HfZrO4 [Pc], neutral O vacancy (site 2 of 4), 24-atom cell; LDA; average nearest-neighbor outward relaxation at the defect site 0.003 angstrom; max. displacement of host atoms 0.053 angstrom
PtFe [R-3m], (10-10) surface, 4.7 Å film; PBE; mean density of states in a window of roughly ±0.2 eV centred on EF 0.949 states/eV per atom; spin polarisation near the Fermi level -57.60 %; largest atomic spin magnetic moment 3.055 μ_B